Computed values

half-Heusler ZrIrAs (space group F-43m) | RPA@r²SCAN | formation energy from the elements -0.98 eV atom⁻¹
RbNaCa₂P₂ (space group P4mm) | MS1 | formation energy from the elements -0.80 eV atom⁻¹
InAg<sub>3</sub> (space group Pmmm) | LAK (remark: doubtful: it includes the strain energy of another functional's geometry) | formation energy from the elements 0.06 eV atom⁻¹
Sr<sub>2</sub>Co<sub>2</sub>GaGe (space group P4mm) | optB86b-vdW | formation energy from the elements -0.33 eV atom⁻¹